DFT results

RPBE predicts that a 5-atom Sb cluster on bare RuAl(110) (unreacted with the surface) (remark: the same calculation in r2SCAN+rVV10 missed its lab check) has an energy of the heaped or upright form less the flat-lying form of 1.56 eV.

r²SCAN+rVV10 gives a 6-atom indium cluster on oxygen-covered W(110) (1/2 monolayer, three-fold hollows, 2×1) (unreacted with the surface) (remark: this method missed its lab check; a larger cell may hold a lower, longer shape; the flat form isn't level) an energy of the heaped or upright form less the flat-lying form of 0.34 eV.